Computed values

optB88-vdW//r2SCAN+rVV10 gives the reaction [C3H7O]* + HfCl4 → Cl* + [C3H7O]HfCl3 at a full inhibitor layer of isopropanol (bound by iPrOH → C3H7O* + ½ H2; 3.8 per nm²) on pristine Ru(0001) (surface cell area 1.57 nm²) (remark: not checked against measurements; from a constrained structure, not a true saddle; the top may be a constrained point on the way into the layer) a transition-state energy referenced to the reactants at infinite separation of 0.09 eV.